Computed values

compound; space group; theory; result
Sr2BiSbO2Te3; Cm; HSE; "mean distance from Bi to its nearest neighbour 2.118 Å; mean distance from Sb to its nearest neighbour 1.977 Å"
BiSb3O2S4; Cm; r²SCAN; "mean distance from Bi to its nearest neighbour 2.380 Å; mean distance from Sb to its nearest neighbour 2.164 Å"
Sr2Bi2O2S3; C2/m; HSE; mean distance from Bi to its nearest neighbour 2.061 Å